DFT results

ZnPd₂Mg₆ (space group P-3m1), Sn atom occupying a Mg lattice site (next to 3 Mg, 3 Pd and 1 Zn), 1 in 24; mBEEF (remark: doubtful: it includes the strain energy of another functional's geometry); substitution energy: -0.21 eV
(110) Al₄V₅ surface (space group I4/mmm), 6.1 Å film; HSE06 (remark: doubtful: it includes the strain energy of another functional's geometry); surface energy: 1.89 J/m²
Bi₂AlZr₃Hf₃ (space group P-62m); HSE12s; density of states within about 0.4 eV of the Fermi level: 0.275 states/eV per atom
NaH₄AsO₅ (space group P2₁/m), Si atom occupying an As lattice site, 1 in 4; r2SCAN+D3(BJ); net spin moment of the cell: 1 μB; largest spin moment on one atom: 0.659 μB
half-Heusler TiNiGe (space group F-43m); PBEsol+DMFT; largest lasting moment of a d shell in the paramagnet: 0.036 μB; largest instantaneous moment of a d shell: 1.606 μB
AcBr₂I (space group Cmcm); HISS; calculated smallest direct gap: 4.278 eV
Rb3NaW2O8 (space group P-3m1), Se substituting for O (2-fold site), 1 in 24; r2SCAN; substitution energy: 2.83 eV
Zn₇V (space group Fm-3m), Ga atom occupying a Zn lattice site (next to 12 Zn), 1 in 28; PET-OMat-S (machine-learned potential); substitution energy: 0.10 eV
Ti2TaNbC4 (space group I4/mmm), neutral Ti vacancy, 32-atom cell; r2SCAN; mean outward shift of the defect site's first shell of neighbours: 0.067 Å; largest shift of a host atom: 0.072 Å
(10-10) Cu₃Pt₃Ti₂ surface (space group R32), 4.0 Å film; r2SCAN+rVV10; density of states within about 0.2 eV of the Fermi level: 0.669 states/eV per atom
CuRh₅Y₆ (space group Cmmm); r2SCAN; density of states within about 0.4 eV of the Fermi level: 0.510 states/eV per atom
Ga₂PdRu, (110) surface slab, about 9 Å thick, with Al for the outermost Ga; PBEsol; mean distance to the nearest neighbour: 2.545 Å; height between the outermost atoms: 6.489 Å; distance from a replaced site to the nearest atom of the rest of the film: 2.572 Å
(11-20) Sn₃Rh₂ surface (space group P6₃/mmc), 8.3 Å film; r2SCAN; mean distance to the nearest neighbour: 2.631 Å; distance between the film's outermost nuclei: 6.530 Å; shortest distance between two atoms: 2.588 Å
SnFr₂I₄, (100) surface slab, about 12 Å thick (on the ordered crystal's own axes), with Br for the outermost I; r2SCAN; electron affinity: 3.04 eV
SrRh2O6 (space group P-31m), neutral Sr interstitial, 27-atom cell; PBEsol+SOC; density of states within about 0.4 eV of the Fermi level: 0.705 states/eV per atom; net spin moment of the cell: 5.913 μB; largest spin moment on one atom: 0.568 μB; largest orbital moment on one atom, in size: 0.048 μB
(001) Sn₄Ni₂Pd surface (space group C2/m), 10.1 Å film; SG4; density of states within about 0.2 eV of the Fermi level: 0.584 states/eV per atom
MnSrTeO₆ (space group P312), neutral Mn self-interstitial, 27-atom cell; r2SCAN; net spin moment of the cell: 16 μB; largest spin moment on one atom: 4.075 μB
(110) AlFeMnW surface (space group F-43m), 4.1 Å film; r2SCAN; density of states within about 0.2 eV of the Fermi level: 0.262 states/eV per atom; spin polarisation near the Fermi level: -26.50 %; largest spin moment on one atom: 3.398 μB
Ga₂Se₅ (space group C2/m), 2D form, 2 layers; HSE06+D3; calculated smallest direct gap: 2.460 eV
TiRh3 (space group Pm-3m), (111) surface, 11.0 Å film; r2SCAN; work function: 4.64 eV
TiTa2NbC4 (space group I-4m2), (100) surface, 8.8 Å film; PBEsol; density of states within about 0.2 eV of the Fermi level: 0.271 states/eV per atom
Zr5Te6 (space group P-3m1), Pb substituting for Zr (site 4 of 4), 1 in 15; r2SCAN; density of states within about 0.4 eV of the Fermi level: 0.574 states/eV per atom
(100) Au₇Pd₅ surface (space group C2/m), 6.4 Å film; r2SCAN+SOC; work function: 5.14 eV
(010) NiMoB₂ surface (space group P2₁/m), 12.1 Å film; HSE06; density of states within about 0.2 eV of the Fermi level: 0.231 states/eV per atom